Simulation summary

bare Ir(111), surface Ir atom (bonded to 9 Ir, and to S of the adsorbate; 0.3 Å above the adsorbate-free surface's top heavy atom) beside reacted SF6 (split into F3S (on Ir) and 3 × F (on Ir)), coverage 0.98 per nm² by r2SCAN on r2SCAN+rVV10 geometries (remark: other products may be lower) -> Q_Bader of Ir (ground state) 0.00 e, Q_Bader of Ir (final state, incl. core-hole charge) -0.16 e